Simulation summary

[binary-encounter-Bethe (BEB) theory on Hartree-Fock orbitals with an ωB97M-V threshold] gaseous IrCp(CO)(PMe3), name: carbonyl(cyclopentadienyl)(trimethylphosphine)iridium (remark: not checked against measurements; Hartree-Fock's electronic state may differ from DFT's): peak total electron-impact ionization cross section = 31.6 Å², electron energy at the peak of the ionization cross section = 74 eV